We ran r2SCAN+rVV10 on a T-phase (P4mm) PbZr₀.₅Ti₀.₅O₃ (001) layer between two grounded Ag (001) contacts (16 cation planes thick, ending in (Zr,Ti)O2 below and PbO above, ordered alloy, fcc Ag strained to fit the film, single domain, polarized away from the top interface, planes counted from the interface that the polarization points away from) (remark: not checked against measurements; an interface reacted) and found that its density of states at the Fermi level in cation plane 13 is 0.00013 per eV per cation, its density of states at the Fermi level in cation plane 14 is 0.011 per eV per cation, its density of states at the Fermi level in cation plane 15 is 0.014 per eV per cation and its density of states at the Fermi level in cation plane 16 is 0.32 per eV per cation.
We ran r2SCAN+rVV10 on a T-phase (P4mm) BaTiO₃ (001) layer between two grounded Pt (001) contacts (17 cation planes, BaO-ended, fcc Pt electrodes strained onto the film, abrupt monodomain, outermost top-interface cations all exchanged for Pb, P oriented away from the top interface, counting starts at the interface the polarization points away from) (remark: not checked against measurements) and found that its density of states at the Fermi level in cation plane 13 is 1.2e-06 per eV per cation, its density of states at the Fermi level in cation plane 14 is 0.00044 per eV per cation, its density of states at the Fermi level in cation plane 15 is 0.00010 per eV per cation, its density of states at the Fermi level in cation plane 16 is 0.0074 per eV per cation and its density of states at the Fermi level in cation plane 17 is 0.014 per eV per cation.